DFT results

Compound & Case & Theory & on-site force constant of Pt along the softest direction [eV/Å²] & Middle eigenvalue of the on-site force-constant matrix of Pt [eV/Å²] & Pt self-force constant along the stiffest principal axis [eV/Å²] \\
\hline
3C-silicon carbide & Pt(C), zero net charge & r2SCAN & 21.0 & 21.0 & 25.9 \\